DFT results

Within HSE06, chlorine on a lattice site in diamond (carbon) (charge 0, spin 3/2, about C2v symmetry, nucleus: Cl with 4 C at 1.72 to 2.05 Å, part of the defect, 2.05 Å from the atom with the most spin) (remark: the ground state is unsure; the isotropic part lacks core polarization; in a test radical the isotropic part was over 25% off the all-electron value) is found to have an isotropic ³⁵Cl hyperfine coupling a of 368 MHz and an axial ³⁵Cl hyperfine coupling b (A∥ = a + 2b) of -16.3 MHz.